Simulation summary

orthorhombic PSF3 in Pmn21 by rVV10 → conduction-band effective mass 0.61 mₑ
tetragonal HfK2BrI5 in I4mm by PBEsol (remark: doubtful) → conduction-band effective mass 0.85 mₑ
monoclinic Ag4SrBa3Te6 in Cm by r2SCAN (remark: doubtful) → conduction-band effective mass 0.43 mₑ
rhombohedral Ge3H12GaN in R3m by r2SCAN+D3(BJ) (remark: doubtful) → conduction-band effective mass 1.35 mₑ
rhombohedral TiBi2CaO6 in R3 by MS1 (remark: doubtful) → conduction-band effective mass 1.58 mₑ
triclinic NbTaSc2O8 in P-1 by r2SCAN → conduction-band effective mass 0.73 mₑ
rhombohedral BaLi2Na2P2 in R-3m by PBEsol → conduction-band effective mass 0.37 mₑ
monoclinic NaKH4N2 in Pm by PBEsol+D3(BJ) → conduction-band effective mass 0.43 mₑ